Computed values

amorphous sp²-bonded BN, reaction B-N + HBr → B-Br + H-N of one molecule with one B-N bond, at one 1.45 Å bond picked for a low transition state, with the attacked B bonded to 3 N, and the leaving N to 3 B at angles of 112° and 115° to the bond, in the product by r2SCAN+rVV10 (remark: the glass is a bond-switching model; the molecule splits at another bond first; the attacked bond doesn't fully break) -> distance between the attacked B and the leaving N 1.69 angstrom, distance between the attacked B and the Br of the molecule 2.14 angstrom, distance of the transferred hydrogen atom from the molecule's bromine atom 2.37 angstrom, distance of the transferred hydrogen atom from the leaving nitrogen atom 1.02 angstrom